Calculated properties

At the PBEsol ΔSCF on r²SCAN+rVV10 geometries level, a Cl atom (bonded to B, and to Hf of the surface) of intact adsorbed BCl3 on fluorinated (001) surface of monoclinic HfO2 with a bridging F coverage of 7.6 nm⁻² (adsorption density 0.95 nm⁻²) (remark: not checked against measurements; one of several forms of this termination; the surface is metastable, as it has a lower form; partly dissociated, with a bond stretched by over 18%) shows a core-level Cl 2p3/2 binding-energy shift (relative to Cl bonded to B in gaseous BCl3) of -2.46 eV.

According to ωB97M-V//ωB97X-D3(BJ), the gas-phase dissociative ionization e⁻ + V(NtBu)Br3 → V(NtBu)Br2⁺ + Br + 2 e⁻ (remark: not checked against measurements) has a thermochemical threshold energy at 0 K of 11.14 eV.

According to DD-PBE0 on r²SCAN+rVV10 geometries, Ruddlesden-Popper Sr4Ti3O10 with 2 Hf for Ti in 2 formula units (lowest arrangement found, stress-free, space group P21/c) (remark: not checked against measurements; the Ruddlesden-Popper cell can't hold tilts that may lower it; its symmetry isn't settled) has a calculated band gap of 3.68 eV.

According to PBEsol (partly with r²SCAN force constants) + T-matrix and Boltzmann transport, a copper-on-silicon substitution (CuSi) in 4H-SiC (P6_3mc, #186) (4H polytype, Si(h) site, q = -2, 1 unpaired electron, no phonon-carrier scattering, directionally averaged) (remark: the same calculation in r2SCAN missed its lab check on dopants that give free carriers; the defect's scattering is probably a little low; leaves out scattering by the defect's spin or reorientation; rough, as its electronic state depends on the k-points; sensitive to a small gap between the defect's levels) has a threshold defect concentration (lowering the lattice thermal conductivity at 300 K by 10%) of 1.2e+18 cm⁻³ and a threshold defect concentration (lowering the lattice thermal conductivity at 300 K by 50%) of 3.1e+19 cm⁻³.

According to HSE06 on r²SCAN geometries, an O atom (bonded to 2 In and 2 Zn; 3.87 Å from the defect) at an O vacancy holding two H (charge +2; as one H on metal and a hydroxyl; the missing O was bonded to 2 In and 2 Zn; nearest metals Zn at 1.9 Å, In at 2.2 Å, In at 2.5 Å, Zn at 2.6 Å and Ga at 3.3 Å) in amorphous In-Ga-Zn-O (In:Ga:Zn = 1:1:2) (remark: such values missed their lab check; a learned potential made the glass) has a quadrupole coupling C_Q of ¹⁷O of -2.22 MHz.

According to r²SCAN + T-matrix and Boltzmann transport, a rhodium-on-zinc substitution (RhZn) in wurtzite ZnO (P6_3mc, #186) (charge state 0, 3 unpaired spins, defect concentration 1e20 cm⁻³, at 300 K in the relaxation time approximation) (remark: this method missed its lab check; leaves out scattering by the defect's spin or reorientation) has a phonon frequency (below which 50% of the heat is carried) of 2.6 THz and a phonon mean free path (below which 50% of the heat is carried) of 47 nm.

At the r²SCAN+rVV10 level, a shorted capacitor of polar (Pca21) Hf0.5Zr0.5O2 (001) between Mo(110) electrodes (8 cation planes thick, ordered alloy, bcc Mo strained to fit the film, single domain, polarization counted from cubic fluorite, with Sn in place of all the outermost cations at its top interface, polarized away from the top interface) (remark: not checked against measurements; an interface reacted) shows a shift of the top interface's electron barrier from the stoichiometric interface's of 0.81 eV.

According to ωB97M-V//ωB97X-D3(BJ), the gas-phase oxidative addition Ir(Me-amd)(CO)2 + HI → IrH(Me-amd)I(CO)2 (Me-amd: N,N'-dimethylacetamidinate) (remark: this method missed its lab check on activation energies) has an activation enthalpy at 298 K (from separated reactants, singlet path) of -2.5 kJ/mol.

According to optB86b-vdW on r²SCAN geometries, a cadmium interstitial (Cd_i) in TiB2 (P6/mmm, #191) (remark: not checked against measurements; may not be converged with the cell's size; it pushes an atom of B off its site) has a solution energy (against bulk Cd) of 12.78 eV.

According to r²SCAN + one-dimensional multiphonon theory with HSE06 coupling, a vacant phosphorus site (VP) in zinc-blende GaP (overall spin moment 1 μB when the defect charge is -2, 0 μB when it is -3) (remark: one charge is never the lowest (negative U); the same atoms are lower as another defect; the carrier changes its orbital on the way; such values missed their lab check badly, and real capture can be far faster) has a direct multiphonon capture cross-section at 300 K (electron capture at charge -2) of 1.6e-19 cm².

According to LAK on r²SCAN geometries, a Zn atom (bonded to 4 O; 3.11 Å from the defect) at interstitial H (charge -1; as a hydroxyl; nearest metals Zn at 2.2 Å, Zn at 2.4 Å, Zn at 2.5 Å, Zn at 2.5 Å and Zn at 2.6 Å) in amorphous InZnO_x (In/Zn = 1/2) (remark: such values missed their lab check; a learned potential made the glass; it may ionize in a larger cell; metals trap two of the electrons, and in HSE06 such forms are almost never as stable as charge +1; includes a lasting rearrangement of the glass) has a quadrupole coupling C_Q of ⁶⁷Zn of 41.7 MHz.

According to HSE06 + transition-state theory with r²SCAN prefactors, the O2 interstitial in amorphous InGaZnO4 with a low mass density of 5.53 g cm⁻³ (averaged over sites bordering voids) (remark: a learned potential made the glass; not checked against measurements; it may sooner change its charge at most sites; a lower hop is often missed; one hop doesn't show how mobile it is) has a log10 of the lowest-barrier hop's rate per second (charge 0, O2 moves to another place, at 100 °C) of -10.8, a log10 of the lowest-barrier hop's rate per second (charge 0, O2 moves to another place, at 250 °C) of -4.5 and a log10 of the lowest-barrier hop's rate per second (charge 0, O2 moves to another place, at 400 °C) of -1.1.

At the B2GP-PLYP-D3(BJ)//ωB97X-D3(BJ) level, the gas-phase dissociative ionization e⁻ + As(iPr)3 → As(iPr)2 + iPr⁺ + 2 e⁻ (remark: not checked against measurements) shows a thermochemical threshold energy at 0 K of 9.74 eV.

At the r²SCAN molecular dynamics level, the recoil ejection of Ti from the surface of O-modified TiN(100) (N → 2 O, 5.6 per nm²), initially bare (kick along the outward normal to the Ti atom, which has 1 Ti-N and 4 Ti-O bonds to the surface and is outermost, 0.71 nm² cell at 0 K, one trajectory after a recoil of 14.67 eV) shows a magnetic moment within the Ti's atomic spheres (at 79.63 fs) of 2.31 μB, a magnetic moment within the Ti's atomic spheres (at 99.28 fs) of 2.38 μB and a magnetic moment within the Ti's atomic spheres (at 121.73 fs) of 2.39 μB.

At the PBEsol on HSE06 geometries level, Ti on Al's site next to Zn on Al's site in wurtzite AlN (P63mc) (charge +1, spin 1/2, about Cs symmetry, nucleus: Ti with 4 N at 1.89 to 1.93 Å, part of the defect, 4.95 Å from the atom with the most spin) (remark: transition-metal guests' couplings missed their lab check) shows an isotropic ⁴⁷Ti hyperfine coupling a of -2.12 MHz and an axial ⁴⁷Ti hyperfine coupling b (A∥ = a + 2b) of -0.21 MHz.

According to GGA-PBEsol, the band of the C-H stretch of CH bonded to two C, Mo and Pt (mixed with the C-H stretch of CH bonded to two C and three Mo; one mode per cell) at the reacting site after the step Pt(MeCp)Me3 → Pt(MeCp)Me2* + Me* on clean Mo(110) surface (1.1 nm² surface cell) (remark: such values missed their lab check in r2SCAN+rVV10; other bonds also changed, which the equation doesn't show; the product may have lower forms) has a harmonic wavenumber of 2929 cm-1.